[r2SCAN fit to orders] Sr3Cu2Cr2O5S2 (I4/mmm), transition: Néel: T_N^MF (total-energy mapping) = 361 K, Curie-Weiss temperature from energy mapping = -425 K, spin-wave bandwidth (total-energy mapping method) = 58 meV, magnon velocity from energy mapping = 14.3 km/s
[DFT-r2SCAN] W₃MoO₈ (P1), without spin polarization: calculated density = 9.78 g/cc, crystal binding energy relative to isolated atoms = 6.43 eV/atom, electronic density of states at the Fermi level N(EF) = 0.169 per eV per atom
[DFT-r2SCAN] LaNiSi₂ (Cmcm): dissimilarity of the filled nickel d states to those of palladium = 0.68 eV
[r2SCAN+U+rVV10] CuMnCl₃ (R-3): calculated direct band gap = 2.83 eV
[DFT-r2SCAN] γ-FeO₂H (Cmcm): calculated density = 4.24 g/cc, energy relative to the most stable decomposition products = 66 meV/atom, crystal binding energy relative to isolated atoms = 4.55 eV/atom [experiment: density 3950 kg/m³ (lepidocrocite, γ)]
[r2SCAN0] Rb₃LuBr₆ (R3): calculated energy gap = 6.67 eV
[DFT-r2SCAN] CsRh4Zn2P2 (P4/mmm): magnetization M = 0.00 μB/atom
[r2SCAN+rVV10] CoWCl₇ (P4₂/mmc): calculated density = 3.42 g/cc, energy relative to the most stable decomposition products = 57 meV/atom, crystal binding energy relative to isolated atoms = 3.55 eV/atom
[DFT-r2SCAN] CaH(NH₂) (Pmmn): average volume per atom = 12.6 Å^3/atom
[DFT-r2SCAN] Sr₂AlOsO₆ (Fm-3m): calculated density = 7.04 g/cc, energy relative to the most stable decomposition products = -52 meV/atom, crystal binding energy relative to isolated atoms = 5.86 eV/atom
[r2SCAN+rVV10] pyrite-type SiAs₂: magnetization M = 0.00 μB/atom
[DFT-PBE] MgTa₂Co₃Sb₃ (P3m1): ΔHf = -0.31 eV/atom
[DFT-HSE06] NaFeO₃ (Pmc2₁): maximum local moment m_max = 2.12 Bohr magnetons, saturation magnetisation μ_0M_s = 0.00 T
[DFT-r2SCAN] Ba₄Sb₂O (I4mm): calculated density = 5.23 g/cc, energy relative to the most stable decomposition products = -75 meV/atom, crystal binding energy relative to isolated atoms = 4.09 eV/atom
[r2SCAN+rVV10] CoCrS2 (R3m): ΔHf = -0.69 eV/atom
[DFT-r2SCAN] CaN (C2/m): maximum local moment m_max = 0.25 Bohr magnetons, saturation magnetisation μ_0M_s = 0.00 T, energetic preference for ferromagnetism over the lowest-lying alternative ordering = -76 meV per magnetic atom